DFT results

We ran transition-state theory on rev-vdW-DF2//r2SCAN+rVV10 on the reaction Ru(EtCp)2 → C14H17Ru* + H* (by C-H scission, on the surface's metal atoms; Ru(EtCp)2 = bis(ethylcyclopentadienyl)ruthenium) at a full inhibitor layer of benzaldehyde (bound by benzaldehyde → benzaldehyde*; 2.2 per nm²) on clean (100) surface of TiN (1.78 nm² supercell, gas pressure 10 Pa) (remark: not checked against measurements; from a constrained structure, not a true saddle; its electronic state is in doubt; other bonds change too; with estimated vibrations) and found that its log10 of the reverse rate constant in s⁻¹ at 250 °C is 11.6.
When the reaction Hf(NMe2)4 → HfC8H24N4(H)* (in which the surface's O-H bond parts, with what it took from the surface in brackets; Hf(NMe2)4 = tetrakis(dimethylamido)hafnium) at a full inhibitor layer of butyl(dimethylamino)dimethylsilane (bound by SiMe2(nBu)(NMe2) + H* → SiC6H15* + C2H7N; 2.5 per nm²) on OH-terminated amorphous HfO2 (6.7 OH nm⁻²) (1.19 nm² supercell, gas pressure 10 Pa) is calculated with transition-state theory on ωB97M-V//r2SCAN+rVV10 (remark: not checked against measurements; a product has no bond to the surface, and might desorb; one patch of a glass that a learned potential made; with estimated vibrations), the log10 of the reverse rate constant in s⁻¹ at 250 °C is 9.8.
We ran transition-state theory on r2SCAN+rVV10 on the reaction C4H9S* + H2 → BuSH + H* at a full inhibitor layer of butanethiol (bound by BuSH → C4H9S* + ½ H2; 6.1 per nm²) on bare W(110) (1.48 nm² cell, gas at 10 Pa) (remark: this method missed its lab check on layers' densities and losses; a higher saddle may lie on the way; a lower path may exist) and found that its log10 of the reverse rate constant in s⁻¹ at 250 °C is 11.7 and its log10 of the reactive sticking coefficient at 250 °C is -17.5.
When the reaction C7H5O* + H2 → benzaldehyde + H* at a full inhibitor layer of benzaldehyde (bound by benzaldehyde → C7H5O* + ½ H2; 2.5 per nm²) on clean Ru(0001) surface (1.57 nm² supercell, gas pressure 10 Pa) is calculated with transition-state theory on optB88-vdW//r2SCAN+rVV10 (remark: r2SCAN+rVV10 missed its lab check on layers' densities and losses), the log10 of the reverse rate constant in s⁻¹ at 250 °C is 6.0, the Arrhenius activation energy for desorption of the gaseous product at 250 °C is 2.63 eV, the common logarithm of k_des in s⁻¹ for the volatile product at 250 °C is -5.3 and the log10 of the reactive sticking coefficient at 250 °C is -15.5.
When the reaction Al(iBu)3 → AlC8H18* + C4H8* + H* (in which further bonds part too; Al(iBu)3 = triisobutylaluminium) on clean Cu(111) surface (1.48 nm² supercell, gas pressure 10 Pa) is calculated with transition-state theory on optB88-vdW//r2SCAN+rVV10 (remark: r2SCAN+rVV10 missed its lab check on sticking probabilities; a lower path may exist; other bonds change too), the log10 of the reverse rate constant in s⁻¹ at 250 °C is 1.6.